Q: What does CCSD(T)//ωB97X-D3(BJ) give for the protonolysis reaction ScBr<sub>3</sub>(g) + CH<sub>3</sub>CH<sub>2</sub>OH(g) → Sc(CH<sub>3</sub>CH<sub>2</sub>O)Br<sub>2</sub>(g) + HBr(g) (remark: the same calculation in ωB97M-V missed its lab check on transition metals' reaction enthalpies)?
A: The H(products) − H(reactants) at 298 K is 5.3 kJ/mol.